Computed values

formula & space group & case & method & result \\
\hline
InPt$_{2}$Sn$_{2}$(10$\bar{1}$0) surface & P6$_{3}$/mmc, #194 & - & RPBE & energy of carbon adsorption with the revised Perdew–Burke–Ernzerhof (RPBE) functional 4.18 eV; CH$_{3}$ adsorption energy using the revised PBE functional of Hammer, Hansen and Nørskov 0.99 eV; RPBE ΔΔE_ads (C − CH$_{3}$) 3.19 eV \\
As$_{3}$Mo$_{2}$(100) surface & C2/m, #12 & - & RPBE & energy of carbon adsorption with the revised Perdew–Burke–Ernzerhof (RPBE) functional 3.20 eV; energy of oxygen adsorption with the revised Perdew–Burke–Ernzerhof (RPBE) functional 0.70 eV; RPBE adsorption energy difference E$_{ads}$(C) − E$_{ads}$(O) 2.49 eV \\
Rh2In2Sn & P3m1 & (0001) surface & RPBE & energy of carbon adsorption with the revised Perdew–Burke–Ernzerhof (RPBE) functional 3.82 eV; CH$_{3}$ adsorption energy using the revised PBE functional of Hammer, Hansen and Nørskov 1.04 eV; RPBE ΔΔE_ads (C − CH$_{3}$) 2.78 eV \\
SmNiBi2 & P21/m & (001) surface & RPBE & energy of carbon adsorption with the revised Perdew–Burke–Ernzerhof (RPBE) functional 3.70 eV; CH$_{3}$ adsorption energy using the revised PBE functional of Hammer, Hansen and Nørskov 0.83 eV; RPBE ΔΔE_ads (C − CH$_{3}$) 2.87 eV \\
IrSbSc(111) surface & F$\bar{4}$3m, #216 & - & RPBE & energy of carbon adsorption with the revised Perdew–Burke–Ernzerhof (RPBE) functional 2.78 eV \\